{"compound": "gas-phase reaction GeH3Cl → GeH2Cl + H", "method": "r2SCAN-D4//PBE0-D3(BJ)", "bond dissociation energy at 298 K (as an enthalpy) [kJ/mol]": 334.4}
{"compound": "gas-phase reaction GaH2(hmds) → GaH2 + hmds", "system": "hmds: bis(trimethylsilyl)amido", "method": "PBE0-D3(BJ)", "remark": "not checked against measurements", "bond dissociation energy at 298 K (as an enthalpy) [kJ/mol]": 388.5, "molar reaction entropy Δ_rS_m at 298 K and 1 bar [J/(mol K)]": 183}
{"compound": "gas-phase reaction GeHI3 → GeHI2 + I", "method": "ωB97M-V//PBE0-D3(BJ)", "bond dissociation energy at 298 K (as an enthalpy) [kJ/mol]": 229.7, "ΔG_rxn at 298 K and 1 bar [kJ/mol]": 186, "ΔG_rxn at 500 K and 1 bar [kJ/mol]": 155, "ΔG_rxn at 700 K and 1 bar [kJ/mol]": 124}
{"compound": "gas-phase reaction ZrCp2(OEt)2 → ZrCp2(OEt) + OEt", "method": "r2SCAN-D4//PBE0-D3(BJ)", "remark": "not checked against measurements", "bond dissociation energy at 298 K (as an enthalpy) [kJ/mol]": 375.8}
{"compound": "gas-phase reaction PCl2(NH2) → PCl2 + NH2", "method": "PBE0-D3(BJ)", "remark": "not checked against measurements", "bond dissociation energy at 298 K (as an enthalpy) [kJ/mol]": 329.3, "molar reaction entropy Δ_rS_m at 298 K and 1 bar [J/(mol K)]": 156}
{"compound": "the gas-phase reaction AlMe2(GeH3) → AlMe2 + GeH3", "method": "r2SCAN-D4//PBE0-D3(BJ)", "remark": "not checked against measurements", "bond dissociation energy at 298 K (as an enthalpy) [kJ/mol]": 274.0}
{"compound": "gas-phase reaction GaH2(OtBu) → GaH2 + OtBu", "method": "ωB97M(2)//PBE0-D3(BJ)", "remark": "not checked against measurements", "bond dissociation energy at 298 K (as an enthalpy) [kJ/mol]": 406.0}
{"compound": "gas-phase reaction ZnH(OiPr) → Zn(OiPr) + H", "method": "PBE0-D3(BJ)", "bond dissociation energy at 298 K (as an enthalpy) [kJ/mol]": 323.9, "molar reaction entropy Δ_rS_m at 298 K and 1 bar [J/(mol K)]": 113}